AM05 predicts that a neutral Al vacancy (site 2 of 5) in Ti3Co4Al5 (#6) (supercell of 24 atoms) has a density of states within about 0.4 eV of the Fermi energy of 0.739 states/eV per atom.
PBE gives a neutral Zr vacancy (site 1 of 2) in ordered Hf0.2Zr0.8N (#12) (supercell of 30 atoms) a density of states within about 0.4 eV of the Fermi energy of 0.258 states/eV per atom.
PBE predicts that Ti3VO8 (C2/m) (remark: doubtful) has a density of states within about 0.4 eV of the Fermi energy of 0.276 states/eV per atom and a spin polarisation near the Fermi level of 90.24 %.
PBEsol predicts that VNbO4 (#119) has a density of states within about 0.4 eV of the Fermi energy of 0.529 states/eV per atom, a spin polarisation near the Fermi level of 86.62 % and a maximum atom-resolved spin moment of 1.330 μ_B.